Simulation summary

r2SCAN+D3(BJ) predicts that AlSSi (R-3m) ((0001) plane strained biaxially by -0.75%) has a lattice strain Δd/d_0 of the (0001) planes of 0.495 %.
GGA-PBEsol predicts that MgZnO2 (R3m) (-1% biaxial strain in the (0001) plane) has a lattice strain Δd/d_0 of the (0001) planes of 0.755 %.
r2SCAN+rVV10 gives SeSn (P3m1) ((0001) plane strained biaxially by +2.4%) a lattice strain Δd/d_0 of the (0001) planes of -2.890 %.
HSE06+D3 gives HfPtS4 (P-3m1) (-2% biaxial strain in the (0001) plane) a lattice strain Δd/d_0 of the (0001) planes of 1.518 %.
r2SCAN+D3(BJ) gives 2H-NbS2 ((0001) plane strained biaxially by -2.4%) a lattice strain Δd/d_0 of the (0001) planes of 0.751 %.
r²SCAN predicts that B3P2Sb (P3m1) ((0001) plane strained biaxially by +1.5%) has a lattice strain Δd/d_0 of the (0001) planes of -0.320 %.
r²SCAN predicts that ordered AlAs0.2Sb0.8 (R3m) ((0001) plane strained biaxially by -1.6%) has a lattice strain Δd/d_0 of the (0001) planes of 0.837 %.
r2SCAN+D3(BJ) gives Se4O9 (R-3) (-3% biaxial strain in the (0001) plane) a lattice strain Δd/d_0 of the (0001) planes of 1.454 %.
HSE gives ordered In0.5Ga0.5P0.5As0.5 (R3m) ((0001) plane strained biaxially by -3%) a lattice strain Δd/d_0 of the (0001) planes of 1.560 %.
r²SCAN predicts that AgAu2In6Ni3 (R-3) ((0001) plane strained biaxially by +1.5%) has a lattice strain Δd/d_0 of the (0001) planes of -1.023 %.
r²SCAN predicts that ordered Ba0.5Sr0.5AlGaO4 (P-3) ((0001) plane strained biaxially by +0.5%) has a lattice strain Δd/d_0 of the (0001) planes of -0.390 %.
r²SCAN gives AlAs2B3P2 (P3m1) ((0001) plane strained biaxially by +2%) a lattice strain Δd/d_0 of the (0001) planes of -0.413 %.
r²SCAN predicts that CoFe2 (P-3m1) ((0001) plane strained biaxially by +1.5%) has a lattice strain Δd/d_0 of the (0001) planes of -0.702 %.
r²SCAN predicts that hexagonal diamond Sn ((0001) plane strained biaxially by -1.5%) has a lattice strain Δd/d_0 of the (0001) planes of 0.657 %.
r²SCAN predicts that NTa (P-62m) ((0001) plane strained biaxially by +0.8%) has a lattice strain Δd/d_0 of the (0001) planes of -0.355 %.
r²SCAN gives In4As3Sb (R3m) (-1% biaxial strain in the (0001) plane) a lattice strain Δd/d_0 of the (0001) planes of 0.594 %.
HSE06+D3 predicts that gamma′-GaSe (R-3m) (-4.5% biaxial strain in the (0001) plane) has a lattice strain Δd/d_0 of the (0001) planes of 2.366 %.
HSE gives Ca2N4SeSr6 (R3m) ((0001) plane strained biaxially by +0.8%) a lattice strain Δd/d_0 of the (0001) planes of -0.550 %.
r2SCAN+D3(BJ) gives InS (R-3m) ((0001) plane strained biaxially by -2%) a lattice strain Δd/d_0 of the (0001) planes of 1.401 %.
HSE06+D3 gives Se2Zr (R-3m) ((0001) plane strained biaxially by -0.75%) a lattice strain Δd/d_0 of the (0001) planes of 0.320 %.
r²SCAN predicts that InGaAl4P6 (P3m1) (-1% biaxial strain in the (0001) plane) has a lattice strain Δd/d_0 of the (0001) planes of 0.512 %.
HSE06+D3 gives Hf2Se6Sn (P-3m1) ((0001) plane strained biaxially by +0.5%) a lattice strain Δd/d_0 of the (0001) planes of -0.204 %.
r²SCAN gives CoPt2NiSi2 (R3m) (+1.5% biaxial strain in the (0001) plane) a lattice strain Δd/d_0 of the (0001) planes of -2.236 %.
r2SCAN+D3(BJ) gives HfZr3Se6Te2 (P3m1) (-0.75% biaxial strain in the (0001) plane) a lattice strain Δd/d_0 of the (0001) planes of 0.351 %.